Compound & System & Method & Remark & Reverse activation barrier from the separately adsorbed products [eV] \\
\hline
Si3H8* → SiH3SiHSiH3* + H* reaction on tmm-precovered (2.1 tmm/nm²) RuSi(110) of CsCl type with Ru/Si termination & 0.97 nm² cell, tmm: trimethylenemethane & optB88-vdW//rev-vdW-DF2 & the same calculation in rev-vdW-DF2 missed its lab check on clean surfaces' barriers; the surface itself rearranges; a bond is so stretched that an adsorbate may be little more than its pieces; the layer rearranges into a higher form than its reference, and a lower one may exist; the barrier may be far too high, as the path may not begin at the reactant's lowest pose & 0.68 \\
CH3CH2I(ads) → C2H5(ads) + I(ads) on Mo(110) at an I precoverage of 5.3 nm⁻² & supercell area of 1.12 nm² & RPBE//rev-vdW-DF2 & the layer rearranges into a higher form than its reference, and a lower one may exist & 1.26 \\
Ru(C6H6)(chd)* → Ru(cyclo[CCHCHCHCHCH])(chd)* + H* on Ru(0001), CN precoverage 2.5 nm⁻² & 1.59 nm² cell, chd: 1,3-cyclohexadiene & r2SCAN+rVV10//rev-vdW-DF2 & the same calculation in rev-vdW-DF2 missed its lab check on clean surfaces' barriers; an adsorbate's ring lies on the surface, and has nearly left its metal & 3.70 \\
reaction N2H4* → 2 NH2* on Rh(211) precovered with 1.7 hfac per nm² & 1.78 nm² cell, hfac: hexafluoroacetylacetonate & r2SCAN+rVV10//rev-vdW-DF2 & the same calculation in rev-vdW-DF2 missed its lab check on clean surfaces' barriers; the layer has a lower arrangement that the search missed; the search may have missed a lower arrangement of the layer; the slab's lower magnetic state isn't used & 2.42 \\